[DFT-r2SCAN] AuTaS2 (space group P63/mmc): V_zz(Au) = -38.7 ×10²¹ V/m², (V_xx − V_yy)/V_zz at the Au site = 0.00, size of the Au NMR quadrupolar coupling C_Q = 512 MHz, highest ν_NQR(Au) = 256 MHz
[DFT-HSE06] cubic perovskite RbYbF3: calculated direct band gap = 1.08 eV
[PBE0] α-quartz GeO2, H_{i}–F_{O}: trap level E_t − E_v (2+/0) = 3.85 eV
[r²SCAN with HSE06 band edges] Bi2 O6 W1 (space group Pca21, orthorhombic), W_{i} defect, at the chemical potential limit most favorable to the defect: defect formation energy E^f for a mid-gap Fermi level = -1.41 eV
[DFT-r2SCAN] C2 Fe1 Mn1 Sc1 (space group I-4m2, tetragonal): quadratic spin-wave dispersion coefficient = 459 meV Å², exchange stiffness coefficient = 9.7 pJ/m
[r²SCAN+SOC] Cu2Sb-type MnFeAs: μ_orb of Mn (spins ∥ c) = 0.020 Bohr magnetons, μ_orb of Fe (spins ∥ c) = 0.060 Bohr magnetons, m_L(Mn) with spins along the a direction = 0.022 Bohr magnetons, m_L(Fe) with spins along the a direction = 0.059 Bohr magnetons
[r²SCAN+rVV10 with HSE06 band edges] Ge1 Se3 Tl2 (space group P-1, triclinic), Mn_{Ge} defect, at the chemical potential limit most favorable to the defect: defect formation energy at the valence band maximum (q = +3) = 1.36 eV, defect formation energy at the valence band maximum (q = +1) = 0.94 eV, defect formation energy at the valence band maximum (q = 0) = 1.12 eV
[DFT-r2SCAN] Ba1 Mg1 Nb1 O6 Sr1 (space group F-43m, cubic): quadratic spin-wave dispersion coefficient = 557 meV Å², exchange stiffness coefficient = 1.7 pJ/m
[r²SCAN+U] Co1 O6 P2 (space group C2/c, monoclinic), at a temperature of 600 K: lattice thermal conductivity κ_L = 1.4 W/m·K, phonon thermal conductivity of the isotopically pure crystal = 1.4 W/m·K, phonon thermal conductivity κ_ph in grains of size 100 nm = 1.4 W/m·K, thermal diffusivity due to phonons = 0.48 mm²/s
[DFT-r2SCAN] Mg4 Sc1 Y1 (space group C2/m, monoclinic): magnetization M = 0.0 μ_B/atom
[r²SCAN+SOC] hexagonal Ge2Sb2Te5 (space group P-3m1, trigonal), p-type conduction (remark: The undoped crystal's own electrons and holes change the coefficient by 10 μV/K or more up to 10¹⁸ per cm³ at 300 K, up to 10¹⁹ at 600 K and up to 10²⁰ at 900 K, and the second set's often at heavier doping and lower temperature too. Those values hang on the gap, and on giving electrons and holes the same relaxation time. r2SCAN usually makes a gap too narrow. HSE06 gives these bands a gap of 0.25 eV): largest ratio of power factor to scattering time at 300 K = 23 ×10¹⁰ W/(m K² s), largest ratio of power factor to scattering time at 600 K = 54 ×10¹⁰ W/(m K² s), largest ratio of power factor to scattering time at 900 K = 76 ×10¹⁰ W/(m K² s)
[DFT-r2SCAN] Fe1 Sr1 Y3 (space group Pm-3m, cubic): Curie point T_c = 173 K, mean-field ordering temperature = 213 K, T_CW = 213 K, magnon bandwidth = 111 meV
[r²SCAN+rVV10 shifted to the HSE06 gap] C8H12Br4Se (space group P-1, triclinic): constringence = 11
[r²SCAN with HSE06 band edges] La2 O9 Se3 (space group Pnma, orthorhombic), C_{O} defect, 8d (0.06, 0.66, 0.76), at the defect's most favourable chemical potentials (remark: further charges may be stable): defect formation energy at the valence band maximum (q = +2) = -0.25 eV
[DFT-r2SCAN] Pd3 Pt4 W1 (space group I4/mmm, tetragonal): V_zz(Pt) = -6.99 ×10²¹ V/m², (V_xx − V_yy)/V_zz at the Pt site = 0.01
[DFT-r2SCAN] amorphous Zr58Cu42 (remark: a learned potential made the glass; the density missed its lab check): Young's modulus E = 59.164 GPa, mean coordination by solid-angle shells = 12.190, mean bond length by solid-angle shells = 2.96 Å